Ba2GdO4 (I4/mmm) by r²SCAN -> plasma frequency 2.20 eV, rms Fermi velocity 2.12 ×10⁵ m/s, resistivity times mean free path 32.9 ×10⁻¹⁶ Ω m², lowest plasma frequency 1.15 eV, highest plasma frequency 2.57 eV, resistivity times mean free path along best axis 30.1 ×10⁻¹⁶ Ω m²
CaSc3Pt4 (P4/mmm) by r²SCAN -> plasma frequency 6.47 eV, rms Fermi velocity 7.77 ×10⁵ m/s, resistivity times mean free path 9.38 ×10⁻¹⁶ Ω m², lowest plasma frequency 6.46 eV, highest plasma frequency 6.51 eV, resistivity times mean free path along best axis 9.13 ×10⁻¹⁶ Ω m²
Ga3Pt2La (Cmcm, No. 63) by r²SCAN -> plasma frequency 3.55 eV, rms Fermi velocity 5.13 ×10⁵ m/s, resistivity times mean free path 21.6 ×10⁻¹⁶ Ω m², lowest plasma frequency 2.91 eV, highest plasma frequency 3.94 eV, resistivity times mean free path along best axis 18.0 ×10⁻¹⁶ Ω m²
Bi2ZnTi8 (C2/m, No. 12) by r²SCAN -> plasma frequency 1.06 eV, rms Fermi velocity 1.28 ×10⁵ m/s, resistivity times mean free path 59.3 ×10⁻¹⁶ Ω m², lowest plasma frequency 0.97 eV, highest plasma frequency 1.14 eV, resistivity times mean free path along best axis 52.2 ×10⁻¹⁶ Ω m²
Pd2La2AsP (P-6m2, No. 187) by r²SCAN -> plasma frequency 1.40 eV, rms Fermi velocity 3.44 ×10⁵ m/s, resistivity times mean free path 98.3 ×10⁻¹⁶ Ω m², lowest plasma frequency 0.70 eV, highest plasma frequency 1.65 eV, resistivity times mean free path along best axis 74.8 ×10⁻¹⁶ Ω m²
BaCuIn4 (Cmcm) by r²SCAN -> plasma frequency 4.64 eV, rms Fermi velocity 7.99 ×10⁵ m/s, resistivity times mean free path 19.6 ×10⁻¹⁶ Ω m², lowest plasma frequency 4.20 eV, highest plasma frequency 5.08 eV, resistivity times mean free path along best axis 17.2 ×10⁻¹⁶ Ω m²
InZnAuLa (F-43m, No. 216) by r²SCAN -> plasma frequency 6.14 eV, rms Fermi velocity 9.21 ×10⁵ m/s, resistivity times mean free path 12.3 ×10⁻¹⁶ Ω m²
CrIrP (Pnma) by r²SCAN -> plasma frequency 0.35 eV, rms Fermi velocity 1.46 ×10⁵ m/s, resistivity times mean free path 679 ×10⁻¹⁶ Ω m², lowest plasma frequency 0.33 eV, highest plasma frequency 0.37 eV, resistivity times mean free path along best axis 535 ×10⁻¹⁶ Ω m²
Fe4HfSb (F-43m, No. 216) by r²SCAN -> plasma frequency 1.52 eV, rms Fermi velocity 2.54 ×10⁵ m/s, resistivity times mean free path 63.8 ×10⁻¹⁶ Ω m², spin polarisation of current -5 %
BaCuSnP (P4/nmm) by r2SCAN+rVV10 -> plasma frequency 4.95 eV, rms Fermi velocity 6.10 ×10⁵ m/s, resistivity times mean free path 15.3 ×10⁻¹⁶ Ω m², lowest plasma frequency 1.14 eV, highest plasma frequency 6.01 eV, resistivity times mean free path along best axis 10.6 ×10⁻¹⁶ Ω m²
Mn3VP6O24 (R3, No. 146) by r2SCAN+U -> plasma frequency 0.40 eV, rms Fermi velocity 0.40 ×10⁵ m/s, resistivity times mean free path 132 ×10⁻¹⁶ Ω m², lowest plasma frequency 0.33 eV, highest plasma frequency 0.51 eV, resistivity times mean free path along best axis 87.8 ×10⁻¹⁶ Ω m²
Zn6MgCa5 (Immm, No. 71) by r²SCAN -> plasma frequency 4.77 eV, rms Fermi velocity 5.74 ×10⁵ m/s, resistivity times mean free path 13.4 ×10⁻¹⁶ Ω m², lowest plasma frequency 4.21 eV, highest plasma frequency 5.34 eV, resistivity times mean free path along best axis 10.6 ×10⁻¹⁶ Ω m²
Ga9Pd3Ca2 (C2/c, No. 15) by r²SCAN -> plasma frequency 3.41 eV, rms Fermi velocity 7.20 ×10⁵ m/s, resistivity times mean free path 32.1 ×10⁻¹⁶ Ω m², lowest plasma frequency 2.89 eV, highest plasma frequency 3.66 eV, resistivity times mean free path along best axis 27.6 ×10⁻¹⁶ Ω m²
Gd2Fe2I (P63/mmc) by r²SCAN -> plasma frequency 2.52 eV, rms Fermi velocity 2.98 ×10⁵ m/s, resistivity times mean free path 26.5 ×10⁻¹⁶ Ω m², lowest plasma frequency 1.05 eV, highest plasma frequency 3.00 eV, resistivity times mean free path along best axis 19.3 ×10⁻¹⁶ Ω m²
SnPd2La (P6_3/mmc, No. 194) by r²SCAN -> plasma frequency 4.94 eV, rms Fermi velocity 5.90 ×10⁵ m/s, resistivity times mean free path 12.8 ×10⁻¹⁶ Ω m², lowest plasma frequency 4.08 eV, highest plasma frequency 5.32 eV, resistivity times mean free path along best axis 12.0 ×10⁻¹⁶ Ω m²
TaHf3Sc2N6 (C2/m, No. 12) by r²SCAN -> plasma frequency 5.72 eV, rms Fermi velocity 7.46 ×10⁵ m/s, resistivity times mean free path 11.9 ×10⁻¹⁶ Ω m², lowest plasma frequency 4.76 eV, highest plasma frequency 6.90 eV, resistivity times mean free path along best axis 8.54 ×10⁻¹⁶ Ω m²
Pd4Mg3Sr2 (Cmce, No. 64) by r²SCAN -> plasma frequency 3.08 eV, rms Fermi velocity 4.87 ×10⁵ m/s, resistivity times mean free path 27.3 ×10⁻¹⁶ Ω m², lowest plasma frequency 2.89 eV, highest plasma frequency 3.28 eV, resistivity times mean free path along best axis 25.1 ×10⁻¹⁶ Ω m²
CuCaSrGe3 (Fmmm, No. 69) by r²SCAN -> plasma frequency 1.83 eV, rms Fermi velocity 4.73 ×10⁵ m/s, resistivity times mean free path 71.1 ×10⁻¹⁶ Ω m², lowest plasma frequency 1.46 eV, highest plasma frequency 2.20 eV, resistivity times mean free path along best axis 50.5 ×10⁻¹⁶ Ω m²
Pd3Bi2P (Cmcm) by r²SCAN -> plasma frequency 4.04 eV, rms Fermi velocity 4.91 ×10⁵ m/s, resistivity times mean free path 16.1 ×10⁻¹⁶ Ω m², lowest plasma frequency 3.70 eV, highest plasma frequency 4.31 eV, resistivity times mean free path along best axis 14.2 ×10⁻¹⁶ Ω m²
Sc2NbC2 (C2/c) by r²SCAN -> plasma frequency 2.63 eV, rms Fermi velocity 3.36 ×10⁵ m/s, resistivity times mean free path 25.2 ×10⁻¹⁶ Ω m², lowest plasma frequency 2.08 eV, highest plasma frequency 3.12 eV, resistivity times mean free path along best axis 18.3 ×10⁻¹⁶ Ω m²
D019 InSc3 by r²SCAN -> plasma frequency 2.33 eV, rms Fermi velocity 2.51 ×10⁵ m/s, resistivity times mean free path 24.9 ×10⁻¹⁶ Ω m², lowest plasma frequency 2.30 eV, highest plasma frequency 2.37 eV, resistivity times mean free path along best axis 24.7 ×10⁻¹⁶ Ω m²
Al3Pd (Pnma, No. 62) by r²SCAN -> plasma frequency 5.50 eV, rms Fermi velocity 8.78 ×10⁵ m/s, resistivity times mean free path 15.5 ×10⁻¹⁶ Ω m², lowest plasma frequency 5.05 eV, highest plasma frequency 5.84 eV, resistivity times mean free path along best axis 13.6 ×10⁻¹⁶ Ω m²
Ga3Au2Sc3 (P-62m, No. 189) by r²SCAN -> plasma frequency 4.33 eV, rms Fermi velocity 5.48 ×10⁵ m/s, resistivity times mean free path 14.9 ×10⁻¹⁶ Ω m², lowest plasma frequency 3.20 eV, highest plasma frequency 5.99 eV, resistivity times mean free path along best axis 8.40 ×10⁻¹⁶ Ω m²
ZnTi2ScN (P4/mmm, No. 123) by r²SCAN -> plasma frequency 3.00 eV, rms Fermi velocity 3.28 ×10⁵ m/s, resistivity times mean free path 18.6 ×10⁻¹⁶ Ω m², lowest plasma frequency 2.44 eV, highest plasma frequency 3.24 eV, resistivity times mean free path along best axis 15.5 ×10⁻¹⁶ Ω m²